DFT results

Calculations on a (103) slab of Cr2Ga (space group I4/mmm) with r²SCAN yield a vacuum work function of 4.73 eV.

Calculations on a (081) slab of Ta5B6 (space group Cmmm) with r²SCAN yield a vacuum work function of 4.66 eV.

Calculations on the (201) surface of NdNiSn (space group Pnma) (no spin) with r²SCAN yield a vacuum work function of 3.46 eV.

With r²SCAN, we obtain for a (11-22) slab of CaPt2B (space group P6_222) a vacuum work function of 3.81 eV.